| compound | symmetry | system | method | remark | result |
|---|---|---|---|---|---|
| beta-aluminum trifluoride | - | vacancy on the fluorine sublattice, site 8g at 0.22 0.73 0.25 | r2SCAN with HSE06 band edges | - | transition level above valence band (+1/0) 7.23 eV; transition level below conduction band (+1/0) 3.02 eV; transition level above valence band (0/-1) 7.89 eV; transition level below conduction band (0/-1) 2.36 eV |
| ordered MoSe₁.₅S₀.₅ | P3m1 | sulfur antisite on the molybdenum site, site 1a at 0 0 0 | r2SCAN+rVV10 with HSE06 band edges | further charges may be stable | transition level above valence band (0/-1) 0.71 eV; transition level below conduction band (0/-1) 0.51 eV |
| monoclinic zirconium oxide | P2₁/c | fluorine interstitial defect | r²SCAN | F_i(+1) can rearrange into a lower defect; the host may rearrange around F_i(0); F_i can rearrange into a lower defect | transition level above valence band (+1/0) -0.06 eV |
| NaKTe | Pnma | substitutional magnesium on the sodium site | HSE06 | further charges may be stable | transition level above valence band (+1/0) 2.84 eV; transition level below conduction band (+1/0) 0.06 eV |
| AlCuTeS | Cc | vacancy on the sulfur sublattice | r2SCAN with HSE06 band edges | - | transition level above valence band (+2/0) 0.13 eV; transition level below conduction band (+2/0) 2.35 eV; transition level above valence band (0/-1) 1.42 eV; transition level below conduction band (0/-1) 1.07 eV; transition level above valence band (-1/-2) 1.98 eV; transition level below conduction band (-1/-2) 0.50 eV |
| niobium tetraiodide | Cmc2₁ | vacancy on the iodine sublattice, site 8b at 0.24 0.24 0.84 | HSE06 | - | transition level above valence band (+1/0) 0.63 eV; transition level below conduction band (+1/0) 0.38 eV |
| BeZn₃Se₄ | P4̄3m | substitutional neodymium on the zinc site | r2SCAN with HSE06 band edges | further charges may be stable; 4f levels left out | transition level above valence band (+1/-1) 2.73 eV; transition level below conduction band (+1/-1) 0.26 eV |
| zinc-blende indium(III) phosphide | - | substitutional nitrogen on the phosphorus site adjacent to a vacancy on the indium sublattice | HSE06 | N_P–v_In(+1) can rearrange into a lower defect; the host may rearrange around N_P–v_In(+1); N_P–v_In can rearrange into a lower defect | transition level above valence band (+1/-2) 0.76 eV; transition level below conduction band (+1/-2) 0.59 eV |
| cadmium germanium nitride | I4̄2d | substitutional antimony on the germanium site | HSE06 | - | transition level above valence band (+1/0) 2.01 eV; transition level below conduction band (+1/0) 0.02 eV |
| CaMg3SiN4 | I41/a | interstitial H | HSE06 | - | transition level above valence band (+1/-1) 2.30 eV; transition level below conduction band (+1/-1) 1.40 eV |
| ZnCa₂N₂ | I4/mmm | native calcium interstitial | HSE06 | further charges may be stable | transition level above valence band (+2/+1) 0.70 eV; transition level below conduction band (+2/+1) 0.95 eV |
| orthorhombic zinc monoantimonide | Pbca | substitutional arsenic on the antimony site | r2SCAN with HSE06 band edges | further charges may be stable | transition level above valence band (0/-2) 0.60 eV; transition level below conduction band (0/-2) 0.02 eV |
| ordered Mg₀.₁₂₅Zn₀.₈₇₅O | Cm | substitutional cobalt on the magnesium site | r2SCAN with HSE06 band edges | - | transition level above valence band (+2/+1) 0.34 eV; transition level below conduction band (+2/+1) 2.48 eV; transition level above valence band (+1/0) 1.52 eV; transition level below conduction band (+1/0) 1.30 eV |
| rutile titania | P4₂/mnm | substitutional carbon on the titanium site | DD-RSH-CAM | - | transition level above valence band (+4/0) 1.26 eV; transition level below conduction band (+4/0) 2.81 eV |
| ZnCaSi₂O₆ clinopyroxene | - | silicon antisite on the zinc site | HSE06 | further charges may be stable | transition level above valence band (+2/0) 5.03 eV; transition level below conduction band (+2/0) 1.14 eV |
| ordered Ga₀.₂Al₀.₈Sb | Imm2 | antimony antisite on the gallium site | HSE06 | - | transition level above valence band (+2/+1) 0.50 eV; transition level below conduction band (+2/+1) 1.10 eV; transition level above valence band (+1/0) 0.90 eV; transition level below conduction band (+1/0) 0.70 eV |